Calculated properties

Q: What does LDA give for wurtzite Al0.75Sc0.25N with Ge on 12.5% of the cation sites and compensating vacancies on 4.17% of the cation sites (stress-free, one quasi-random Al28Sc12Ge6N48 cell, single domain) (remark: the same calculation in r2SCAN+rVV10 missed its lab check)?
A: The piezoelectric coefficient d33 is 15.7 pm/V, the piezoelectric coefficient d31 is -5.2 pm/V, the piezoelectric coefficient d15 is -3.3 pm/V and the effective piezoelectric coefficient d33,f of a clamped film along c is 10.45 pm/V.

Task: estimate the r2SCAN result for o-HfO₂ (Pca2₁, polar) (stress-free, single domain, axis 1 the long one and 3 along the polarization as counted from fluorite) (remark: not checked against measurements).
Answer: piezoelectric coefficient d33 -1.6 pm/V, piezoelectric coefficient d31 -3.5 pm/V, piezoelectric coefficient d32 -1.7 pm/V, piezoelectric coefficient d15 -3.1 pm/V, piezoelectric coefficient d24 6.5 pm/V and effective piezoelectric coefficient d33,f of a clamped film along c -3.10 pm/V

Q: What does PBEsol give for La-doped polar orthorhombic (Pca2_1) HfO₂ with La on 6.25% of cation sites, compensating vacancies on 1.56% and uncompensated vacancies on 1.56% of the O sites (zero stress, single Hf₃₀La₂O₆₂ SQS, single domain, axis 1 ∥ long axis, axis 3 ∥ P (fluorite reference)) (remark: not checked against measurements; the gap is narrow, which makes responses unsure)?
A: The piezoelectric coefficient d33 is -2.8 pm/V, the piezoelectric coefficient d31 is -2.6 pm/V, the piezoelectric coefficient d32 is -2.3 pm/V, the piezoelectric coefficient d15 is -3.5 pm/V, the piezoelectric coefficient d24 is 7.1 pm/V and the effective piezoelectric coefficient d33,f of a clamped film along c is -4.38 pm/V.

Task: estimate the LDA result for wurtzite Al₀.₆₇Sc₀.₃₃N in which Si replaces 4.17% of the cations and C replaces 4.17% of the anions (cell and ions relaxed to zero stress, one Al₃₀Sc₁₆Si₂C₂N₄₆ SQS cell, single ferroelectric domain) (remark: the same calculation in r2SCAN+rVV10 missed its lab check).
Answer: piezoelectric coefficient d33 27.6 pm/V, piezoelectric coefficient d31 -9.8 pm/V, piezoelectric coefficient d15 -2.5 pm/V and effective piezoelectric coefficient d33,f of a clamped film along c 14.11 pm/V